Compound  Space group  Case  Functional  Result
HfSiO4  I41/amd  interstitial H, charge -1, C2h symmetry  r2SCAN  mean distance from H to 2 Si neighbours (for the defect's H) 1.603 Å; net spin moment 0 μB
4H-SiC  P63mc  N on C's site next to interstitial H, 4H polytype, charge 0, Cs symmetry  RPBE at r2SCAN's lattice  mean distance from H to 2 Si neighbours (for the defect's H) 1.682 Å; mean distance from N to 2 Si neighbours (for the defect's N) 1.852 Å